Calculated properties

compound, symmetry, case, theory, remark, A_iso(¹⁷⁷Hf) [MHz], ¹⁷⁷Hf anisotropic hyperfine parameter b (A∥ = a + 2b) [MHz]
monoclinic HfO2, P2_1/c, "Zr on the Hf site next to F on the O site, charge 0, spin 1/2, on the O site with 3 Hf at a mean 2.08 Å, about C1 symmetry, nucleus: Hf with 7 O at 2.03 to 2.25 Å, 3.37 Å from the atom with the most spin", r²SCAN on HSE06 geometries, hardly checked against measurements for such a metal; the isotropic part lacks core polarization, -7.88, 0.64